- Y6Si2SeS3 [C2/m]: DFT-r2SCAN plasma frequency 3.79 eV, rms Fermi velocity 6.89 ×10⁵ m/s, resistivity times mean free path 24.4 ×10⁻¹⁶ Ω m², lowest plasma frequency 3.48 eV, highest plasma frequency 3.97 eV, resistivity times mean free path along best axis 22.5 ×10⁻¹⁶ Ω m²